Calculated properties

Compound  Symmetry  Theory  Calculated band gap [eV]
Pb4AsSbBr2  P2/m  HSE06  0.00